Calculated properties

At the r²SCAN level, V2KBr5Cl (space group Cm, no. 8) shows a calculated bandgap energy of 0.0 eV.

At the GGA-PBEsol level, the (11-20) face of calcium rhodium antimonide CaRhSb2 (space group R3m, no. 160) (t_film = 8.5 Å) shows a calculated bandgap energy of 0.0 eV.